Calculated properties

When Rh₂Hf₃O₉ (C2/c) is calculated with r²SCAN, the energy of formation is -2.64 eV/atom.